First-principles data

r2SCAN + T-matrix and Boltzmann transport run on 3C-SiC (F-43m), Pt on C's site, charge +1, 1 unpaired electron, no free-carrier scattering (remark: this method missed its lab check on dopants that give free carriers; the defect's scattering is probably a little low; leaves out scattering by the defect's spin or reorientation; rough, as it's largely extrapolated to long waves) finished: lattice thermal conductivity at 300 K (1e21 defects/cm³) = 39.1 W/(m K)